Calculated properties

[ωB97X-D3(BJ)] gaseous CoMe⁻, quartet, anion of: methylcobalt (remark: a ground state's spin is unsure): Co-C distance = 2.023 Å
[ωB97X-D3(BJ)] transition state of the gas-phase reaction CoCp(CO)2 + Si(OH)(NH2)3 → Co(OSi(NH2)3)(CO)2 + CpH, singlet path; second reactant: a molecular model of a silanol on nitride; surface modeled: silicon nitride (remark: another of the model's groups binds in the highest saddle, which may lie too low): Co-C distance (breaking bond) = 2.61 Å, Co-C Mayer bond order (breaking bond) = 0.34, H-O distance (breaking bond) = 1.23 Å, H-O Mayer bond order (breaking bond) = 0.39, Co-O distance (forming bond) = 1.98 Å, Co-O Mayer bond order (forming bond) = 0.47
[ωB97X-D3(BJ)] gas-phase formation of CoCl(CO)3 and Al(CH2CHCH2)Cl2 from Co(CH2CHCH2)(CO)3 and AlCl3 via ligand exchange: Co-C distance (reacting bond in the first reactant) = 1.99 Å, Co-C Mayer bond order (reacting bond in the first reactant) = 1.93, Hirshfeld charge on the Co in the first reactant = -0.02 e, Al-Cl distance (reacting bond in the second reactant) = 2.07 Å, Al-Cl Mayer bond order (reacting bond in the second reactant) = 1.27, Hirshfeld charge on the Al in the second reactant = 0.54 e
[ωB97X-D3(BJ)] the product complex of the gas-phase protolysis Co(CH2CHCH2)(CO)3 + CH3OH → Co(CH3O)(CO)3 + CH3CHCH2, singlet: Co-C distance (bond that the reaction breaks) = 2.12 Å, Co-C Mayer bond order (bond that the reaction breaks) = 1.09, H-O distance (bond that the reaction breaks) = 4.36 Å, H-O Mayer bond order (bond that the reaction breaks) = 0.00, Co-O distance (bond that the reaction forms) = 1.90 Å, Co-O Mayer bond order (bond that the reaction forms) = 0.78
[ωB97X-D3(BJ)] transition state of the gas-phase ligand exchange Co(CH2CHCH2)(CO)3 + SiH3N(CH3)2 → Co(N(CH3)2)(CO)3 + SiH3CH2CHCH2, triplet pathway: Co-C distance (breaking bond) = 2.57 Å, Co-C Mayer bond order (breaking bond) = 0.25, Si-N distance (breaking bond) = 1.87 Å, Si-N Mayer bond order (breaking bond) = 0.68, Co-N distance (forming bond) = 2.05 Å, Co-N Mayer bond order (forming bond) = 0.44
[ωB97X-D3(BJ)] gaseous CoMe⁺, quartet, cation of: methylcobalt: Co-C distance = 1.918 Å
[ωB97X-D3(BJ)] transition state of the gas-phase protolysis CoCp(CO)2 + HI → CoI(CO)2 + CpH, reaction path with spin multiplicity 1: Co-C distance (breaking bond) = 2.06 Å, Co-C Mayer bond order (breaking bond) = 2.20, H-I distance (breaking bond) = 2.23 Å, H-I Mayer bond order (breaking bond) = 0.36, Co-I distance (forming bond) = 3.43 Å, Co-I Mayer bond order (forming bond) = 0.20